Calculated properties

Calculations on an In atom (bonded to 5 O; 3.29 Å from the defect) at an O vacancy holding one H (charge +1; as H on metal; the missing O was bonded to 2 Ga; nearest metals Ga at 1.8 Å, Ga at 2.0 Å, Ga at 2.7 Å, In at 3.3 Å and In at 3.6 Å) in a-InGaO (In:Ga = 1:2) with DFT-r2SCAN (remark: not checked against measurements; a learned potential made the glass; without the cell's charged background, about 0.2 eV higher per unit of positive charge; with the core hole its sign may differ) yield an initial-state In 1s binding-energy shift (relative to its element's mean in the defect-free film) of 0.41 eV and an initial-state In 1s binding-energy shift (relative to the same atom without the defect) of -0.01 eV.
With ωB97M-V/C-PCM//B3LYP-D4, we obtain for HBr + Cd(OH)(TeH)(H2O)2 → CdBr(OH)(H2O)2 + TeH2 (in water) (undissociated solutes at 1 mol L⁻¹ in pure water, no explicit solvent molecules) (remark: checked against only a few measurements) a Gibbs energy of reaction at 25 °C of -28.5 kJ/mol.
With HISS, we obtain for an N vacancy complexed with added hydrogen near the interface of a Si2N2O film with its Si(001) substrate (at a depth of 0.2 Å in the Si from interface 1) (remark: one site in one model; one charge is only metastable; the defect moves or rebonds away from this site; includes a wider rearrangement of the stack; the same calculation in HSE06 missed its lab check) a transition level above valence band of Si (+1/0) of -0.29 eV.
Calculations on hexagonal InP (No. 186) (wurtzite-type, stretched along [0001] with transverse and shear stresses relaxed to zero) with DFT-r2SCAN (remark: on a k-mesh that may miss the band edges) yield a calculated band gap (at 0% tensile strain) of 1.09 eV, a calculated band gap (at 1% tensile strain) of 1.01 eV, a calculated band gap (at 2.5% tensile strain) of 0.88 eV, a calculated band gap (at 5% tensile strain) of 0.64 eV, a calculated band gap (at 7.5% tensile strain) of 0.38 eV and a calculated band gap (at 10% tensile strain) of 0.15 eV.
Calculations on an O atom (in C5H7O2; bonded to C, and to Al of the surface; one of 2 alike) of reacted acetylacetone (enol) (split into C5H7O2 (on Al) and H (on O)) on clean amorphous Al2O3 surface (at a coverage of 0.90/nm²) with r2SCAN on r2SCAN+rVV10 geometries (remark: one small patch, and a learned potential made the glass; other products may be lower) yield a Bader charge of O (ground state) of -1.33 e, a Bader charge of O (with the core hole, counting its charge) of -0.78 e and an adsorbate's gain of Bader electrons with the core hole (which overstates the charge transfer) of 0.10.
With DFT-HSE06, we obtain for Ta on Hf's site next to Y on Hf's site in monoclinic HfO2 (P21/c) (charge +1, spin 1/2, about C1 symmetry, nucleus: Hf with 7 O at 2.03 to 2.29 Å, 2.14 Å from the atom with the most spin) a net spin on the atom (in its Voronoi cell) of -0.013 electrons, a net s spin on the atom (in its PAW sphere) of -0.001 electrons, a net p spin on the atom (in its PAW sphere) of -0.001 electrons and a net d spin on the atom (in its PAW sphere) of -0.014 electrons.
Calculations on wet-etch cleavage of the Ge–O bond of Ge(GeH3)3–OGeH3 (Ge native-oxide cluster model) by HCl(aq) (with 3 additional explicit waters, etchant as a preformed complex at 1 M, direct adduct-free alternative to the lowest pathway located) with r2SCAN-D4/SMD//B3LYP-D4 (remark: this method missed its lab check) yield a Gibbs energy barrier at 25 °C (largest rise from the reactants or any minimum reached first) of 30.2 kJ/mol.
Calculations on a Si dangling bond (backed by three Si, a centre of the Pb family) near the interface of SiO2/Si0.75Ge0.25(110) strained to Si (0.9 Å into the Si0.75Ge0.25 from interface 1, total charge 0, reaction: Si• + NH3 → Si-NH2 + H) with DFT-HSE06 (remark: one path at one site in one model; the bonds that change differ from those named; the released atom ends up bonded, not free; the products have a lower arrangement; not checked against measurements) yield an energy of the final state relative to the neutral dangling bond alone and NH3 in the gas of 0.79 eV.